Simulation summary

* BaCaAg2As2 (space group P-3m1), -1.5% uniaxial strain along [11-20]: r2SCAN meta-GGA computed band gap 0.21 eV